## K3LiAuO4 [C2/c]
r2SCAN results
average volume per atom: 16.3 Å^3/atom

## NbIr2Zn [I4/mmm]
r2SCAN results
average volume per atom: 14.8 Å^3/atom

## Cs2ThIBr5 [I4mm]
r2SCAN+rVV10 results
average volume per atom: 39.9 Å^3/atom

## Dy2Fe14Al3 [R-3m]
r2SCAN results
average volume per atom: 14.1 Å^3/atom

## K3Ce2ErS6 [C2/m]
r2SCAN+rVV10 results
average volume per atom: 26.9 Å^3/atom

## LiCa2CoH6 [Fm-3m]
r2SCAN results
average volume per atom: 9.1 Å^3/atom

## CsK2UF8 [I4/mmm]
r2SCAN+U results
average volume per atom: 18.6 Å^3/atom

## CsTlAg2Br6 [R3]
r2SCAN+rVV10 results
average volume per atom: 31.3 Å^3/atom

## Sr5Al2Bi [I4/mcm]
r2SCAN results
average volume per atom: 37.4 Å^3/atom

## NaAcTi2O6 [Imm2]
r2SCAN results
average volume per atom: 11.9 Å^3/atom

## V4InGeC2 [P-6m2]
r2SCAN results
average volume per atom: 12.5 Å^3/atom

## LaNiAuGa2 [P4/nmm]
r2SCAN results
average volume per atom: 19.0 Å^3/atom